Calculated properties

Compound	Space group	System	Theory	Remark	Work function [eV]
monoclinic La2WMoC3(010) slab	Cm	t_film = 6.8 Å	HISS	-	2.76
Cr3Pd2	-	(110) surface slab, thickness of about 8 Å, with substitution of the outermost Cr by V	vdW-DF-C09	-	4.65
tetragonal Sr2Ca2Mg(100) slab	I4/mmm	t_film = 4.2 Å	DFT-r2SCAN	-	2.81
Hf2ZnC	P63/mmc	(10-10) surface, 8.4 Å film	DFT-PBEsol	-	3.85
FePd3	R-3m	(11-20) surface, 8.2 Å film	DFT-PBEsol	-	4.73
tetragonal TiCoPtGa(100) slab	I-4m2	t_film = 9.6 Å	DFT (LDA)	-	4.52
tetragonal MgYPt2(110) slab	P4/mmm	t_film = 4.9 Å	TM	doubtful	3.69
Y3PSb2	I4/mmm	(100) surface, 10.5 Å film	DFT (LDA)	-	4.14